Task: estimate the r2SCAN result for Ge5C3 (P-43m) (remark: without LO-TO splitting).
Answer: highest zone-center phonon frequency 616 cm-1

Q: What does HSE12 give for MnNiAl2 (P4/mmm) (remark: doubtful; without LO-TO splitting)?
A: The highest zone-center phonon frequency is 317 cm-1.

Task: estimate the HSE06 result for YPo (Fm-3m) (remark: without LO-TO splitting).
Answer: highest zone-center phonon frequency 150 cm-1

Task: estimate the PET-MAD-S 1.6 (machine-learned potential) result for Al7As3Sb4 (R3) (remark: without LO-TO splitting).
Answer: highest zone-center phonon frequency 337 cm-1

Task: estimate the MACE-MPA-0 (machine-learned potential) result for SrPb4O5 (C2/m) (remark: without LO-TO splitting).
Answer: highest zone-center phonon frequency 424 cm-1

Task: estimate the PBEsol result for Ta5Cr2 (C2/m) (remark: without LO-TO splitting).
Answer: highest zone-center phonon frequency 251 cm-1

Q: What does PET-OMat-S (machine-learned potential) give for Cu6S5Se (C222) (remark: without LO-TO splitting)?
A: The highest zone-center phonon frequency is 310 cm-1.

Q: What does PET-OMAD-S (machine-learned potential) give for AuSb2 (Fm-3m) (on the lattice of AuAl2) (remark: without LO-TO splitting)?
A: The highest zone-center phonon frequency is 210 cm-1.

Q: What does MACE-MPA-0 (machine-learned potential) give for Zn2SeO (P-4m2) (remark: without LO-TO splitting)?
A: The highest zone-center phonon frequency is 381 cm-1.

Q: What does MACE-MPA-0 (machine-learned potential) give for Mn2PtNi9 (P4/mmm) (remark: without LO-TO splitting)?
A: The highest zone-center phonon frequency is 254 cm-1.

Q: What does MACE-MPA-0 (machine-learned potential) give for Mg2La2Sb2C (I4/mmm) (remark: without LO-TO splitting)?
A: The highest zone-center phonon frequency is 321 cm-1.

Task: estimate the MACE-MPA-0 (machine-learned potential) result for FeCo2Ni2 (R3m) (remark: without LO-TO splitting).
Answer: highest zone-center phonon frequency 247 cm-1